## dissociation of adsorbed BCl3 into adsorbed BCl2 and Cl on Rh(100)
r2SCAN+rVV10//rev-vdW-DF2 results
remark: not checked against measurements
reaction energy (each species adsorbed separately): -1.15 eV